Simulation summary

non-crystalline Si<sub>3</sub>N<sub>4</sub> with surface concentrations [NH<sub>2</sub>] = 4.3 nm⁻² and [NH] = 4.3 nm⁻², etch step (*N)3Si(NH2) + HCl(g) → (*N)3SiCl + NH3(g) (HCl replacing NH2), surface Si with pre-reaction bonds to N of 1.73, 1.73, 1.79 and 1.79 Å, of which the 1.73 Å one breaks, lateral cell area 1.16 nm² by r²SCAN+rVV10 (remark: its edge-sharing tetrahedra may be unusually reactive; one patch of a glass that a learned potential made; one site of one small amorphous model; the surface is metastable, as it has a lower form) -> zero-point correction to the reaction energy (from the separated reactants to the separated products) 0.06 eV
ClF<sub>3</sub> on hydroxylated β-Ga<sub>2</sub>O<sub>3</sub>(010) (5.8 terminal and 5.8 bridging OH per nm²), molecularly adsorbed at 0.73 per nm² by r²SCAN+rVV10 (remark: not checked against measurements; partly dissociated, with a bond stretched by over 18%; at best metastable, as a reacted form is lower in r2SCAN+rVV10) -> adsorption energy (negative if bound) -1.27 eV
bare Ag(111) surface, ordered monolayer of the phosphonic acid C18H39O3P (R-PO(OH)2 → RPO3* + H2, R = octadecyl), grafting density 4.63 molecules/nm², 1 per simulation cell by optB88-vdW on rev-vdW-DF2 geometries (remark: this kind of calculation missed its lab check; such changes were mostly too negative; noisy by about 0.05 eV) -> change in work function on coating 0.50 eV
hexagonal La<sub>2</sub>O<sub>3</sub> (No. 164), pair made of fluorine substituting for oxygen and nitrogen substituting for oxygen, charge -1, spin 1/2, on the O site with 6 La at a mean 2.73 Å and the O site with 4 La at a mean 2.39 Å, about Cs symmetry, nucleus: La with 7 O at 2.36 to 2.90 Å, with the most spin, mean of 2 alike by r²SCAN on HSE06 geometries (remark: hardly checked against measurements for such a metal; this charge is never the stable one; the defect's images may have set the spin's place; the orbital term is left out, and may be large; the isotropic part lacks core polarization) -> isotropic ¹³⁹La hyperfine coupling a 7.75 MHz, axial ¹³⁹La hyperfine coupling b (A∥ = a + 2b) 5.53 MHz
H/Si(111) (H-capped everywhere but the reacting site), band of the rock of GeH3 bonded to Si (mixed with the motion of the slab's own bonds; 4 modes per cell) at the reacting site after the step Ge2H6(g) → GeH3* + GeH3* (at two neighbouring top atoms (bare Si and bare Si)), 1.2 nm² per periodic cell by rev-vdW-DF2 (remark: not checked against measurements; the product may have lower forms; less sure, as it couples to atoms that were held) -> infrared intensity (per cell, field normal to the surface) 0.0 km/mol
MnP-type NiSi(010) / 4 atomic planes of rock-salt TiN(001) / MnP-type NiSi(010) junction, stack listed bottom to top, 5:16:5 surface unit cells, maximum strain 3%, twist between close-packed rows of successive crystals 3° then 3° by DFT (r2SCAN) (remark: an idealized interface; a lead's crystal is distorted beside the interface; a lower structure may exist) -> net Bader charge per area of the lower NiSi 0.0 e/nm², net Bader charge per area of the TiN 0.0 e/nm², net Bader charge per area of the upper NiSi 0.1 e/nm²
Si2CN4 (Aea2), Ta on Si's site by hybrid DFT (HSE06) -> distance from the Ta atom to its nearest neighbour, N (charge -2) 1.85 Å, displacement of the Ta atom from the lattice site (charge -2) 0.42 Å
Ti<sub>5</sub>Si<sub>3</sub> (No. 193), antimony substituting for titanium, lowest of the nonequivalent sites, elemental-reference or zero-vacancy-energy bounds for the rich limits, equilibrium with other compounds disregarded by RPBE on r²SCAN geometries (remark: not checked against measurements) -> solution energy (Ti-rich, Sb from bulk Sb) 2.71 eV, solution energy (Si-rich, Sb from bulk Sb) 1.51 eV
GaN(0001) with co-adsorbed H on surrounding sites, reaction SiH2Cl2(g) + NH2* → NH(SiH2Cl)* + HCl(g) (exchange with a surface group; the molecule's Si atom gives one of its own H atoms to the leaving group, and takes the surface's) at a surface Ga atom, θ(H) = 3/4, H adsorbed on a neighbouring Ga atom, in-plane cell area 1.05 nm² by rev-vdW-DF2//r²SCAN+rVV10 (remark: not checked against measurements; the surface rearranged as it relaxed) -> adsorption energy before reaction (negative if bound) -0.55 eV
Mo-O bond breaking by HF<sub>2</sub>⁻(aq) in MoO<sub>3</sub> modeled as a MoO<sub>2</sub>(OH)-OMoO<sub>2</sub>OH cluster, 6 additional explicit water molecules, 1 M etchant, pathway in which the metal first binds the incoming group by ωB97M-V/SMD//B3LYP-D4 (remark: this method missed its lab check; the change with temperature is unreliable; the metal has fewer neighbors than in many solids, so may react far more easily than its film; the metal may hold too few waters; ωB97M-V's barriers on metals are below measured ones; forms with a further bridge, which can be much lower, were left out) -> Gibbs energy barrier at 80 °C (largest rise from the reactants or any minimum reached first) 29.1 kJ/mol, log10 of the Eyring rate per bond in s⁻¹ (80 °C, 1 mol/L of etchant) 8.6
additional O atom in a-TiB<sub>2</sub>, one amorphous cell, bottleneck saddle of the minimum-barrier percolation path, B 1.36 Å, Ti 1.90 Å, Ti 2.04 Å, Ti 2.40 Å nearby, zero-point energy excluded by PBEsol on rescaled r²SCAN geometries (remark: not checked against measurements; for H in metallic glasses such barriers are mostly above the measured ones; a learned potential made the glass) -> activation energy of permeation (per atom, from triplet O2 gas) -0.72 eV, activation energy of diffusion 2.72 eV
Ru (No. 194), decohesion at a (0001) layer of gallium atoms substituting for ruthenium, Ga areal density 3.95 nm⁻², i.e. 1 per 4 in-plane primitive cells, uncharged cell, interlayer spacing 2.13 Å at the cut by DFT (r2SCAN) (remark: this method missed its lab check; r2SCAN probably overstates the clean faces' magnetism) -> change in the relaxed work of separation per Ga atom (its segregation energy from the crystal to the new surface, negative if it embrittles) -1.34 eV, relative change in the relaxed work of separation (from the pure crystal's) -14.8 %